DFT results

[AM05] ordered Si0.5Ge0.5O2 (P-421m): E_f = -2.18 eV/atom
[MACE-MPA-0 (machine-learned potential)] chromium aluminium carbide MAX phase (P63/mmc): E_f = -0.21 eV/atom
[PBEsol] TaLi2SbO6 (R-3): E_f = -2.23 eV/atom
[optB88-vdW] Cu5Mg2 (I4/mmm) (remark: doubtful: it includes the strain energy of another functional's geometry): E_f = -0.06 eV/atom
[PBEsol] rock-salt ZrC (Fm-3m): E_f = -0.95 eV/atom; vs experiment: formation enthalpy -48.5 kcal/mol, or -1.05 eV/atom (298 K)
[optB88-vdW] SnHf2MoS8 (P3m1): E_f = -1.21 eV/atom
[LDA] Fe2CaPAs (I4mm) (remark: doubtful: it includes the strain energy of another functional's geometry): E_f = -0.83 eV/atom
[SevenNet-0 (machine-learned potential)] LaFeGe (P-62m): E_f = -0.39 eV/atom
[PBE] TiWO4 (I-4m2): E_f = -2.36 eV/atom
[vdW-DF-C09] ScTi2LaO6 (Cm): E_f = -3.39 eV/atom
[LDA] TaZrC2 (P4/mmm): E_f = -0.84 eV/atom
[SevenNet-l3i5 (machine-learned potential)] ordered NaIn0.5Al0.5 (F-43m): E_f = -0.03 eV/atom
[r2SCAN+D3(BJ)] MgZn4S5 (R3m) (remark: doubtful: it includes the strain energy of another functional's geometry): E_f = -1.13 eV/atom
[rev-vdW-DF2] ordered ReS0.5Te1.5 (P3m1): E_f = 0.10 eV/atom
[PBE] GaAlN2 (Cm): E_f = -0.90 eV/atom
[r²SCAN] InAl5Ag6O12 (P-31m) (remark: doubtful: it includes the strain energy of another functional's geometry): E_f = -2.04 eV/atom